Simulation summary

Task: estimate the r2SCAN result for interstitial N paired with Ir substituting for Cu in cubic copper (Cu) [Fm-3m] (108-site cell, d_pair = 1.95 Å, 4 host neighbors in common, CN(N–Cu) = 5).
Answer: shortest N-Cu distance 1.91 Å